According to GGA-PBE, 3C-silicon carbide (remark: doubtful: it includes the strain energy of another functional's geometry) has a total-energy difference E − E_P63mc of 0.52 meV per atom.